{"formula": "Cd2Zn4(NH2)3F9", "sg": "No. 31", "case": "(100) slab", "xc": "r2SCAN", "surface energy [J/m2]": 0.36}
{"formula": "MgCdO2", "sg": "No. 166", "case": "(10-14) slab", "xc": "r2SCAN", "surface energy [J/m2]": 0.84}
{"formula": "pyrochlore Cd2Ta2O7", "case": "(100) slab", "xc": "r2SCAN", "remark": "may be polar", "surface energy [J/m2]": 1.54}
{"formula": "La4AgCu3O4Se4", "sg": "No. 111", "case": "(112) slab", "xc": "r2SCAN", "surface energy [J/m2]": 0.61}
{"formula": "CoS2", "sg": "No. 137", "case": "(001) slab", "xc": "r2SCAN+rVV10", "remark": "perhaps lowered by a distortion", "surface energy [J/m2]": 0.23}
{"formula": "SrLaAlO4", "sg": "No. 107", "case": "(211) slab", "xc": "r2SCAN", "surface energy [J/m2]": 1.42}
{"formula": "Ni2ZrSi", "sg": "P63/mmc", "case": "(10-12) surface", "xc": "r2SCAN", "surface energy [J/m2]": 2.24}
{"formula": "Li3Ga3SiTe4Se4", "sg": "P2", "case": "(10-1) surface", "xc": "r2SCAN+rVV10", "surface energy [J/m2]": 0.51}
{"formula": "Ti3Ir2AlO", "sg": "No. 227", "case": "(211) slab", "xc": "PBEsol", "surface energy [J/m2]": 2.41}
{"formula": "Cr2VBO6", "sg": "Pna21", "case": "(211) surface", "xc": "r2SCAN", "remark": "may be polar", "surface energy [J/m2]": 1.67}
{"formula": "Co19Si8B4", "sg": "No. 5", "case": "(110) slab", "xc": "r2SCAN", "surface energy [J/m2]": 2.40}
{"formula": "ScGe3Nb10S20", "sg": "No. 12", "case": "(001) slab", "xc": "r2SCAN", "surface energy [J/m2]": 0.08}
{"formula": "Ca23HgSb8(BO3)8", "sg": "P1", "case": "(001) surface", "xc": "r2SCAN", "remark": "may be polar", "surface energy [J/m2]": 0.76}
{"formula": "Ta35WN18", "sg": "No. 8", "case": "(11-2) slab", "xc": "PBEsol", "surface energy [J/m2]": 3.27}
{"formula": "ScGa2", "sg": "No. 74", "case": "(112) slab", "xc": "r2SCAN", "surface energy [J/m2]": 1.08}
{"formula": "AgNiF6", "sg": "No. 2", "case": "(011) slab", "xc": "r2SCAN+U+rVV10", "surface energy [J/m2]": 0.35}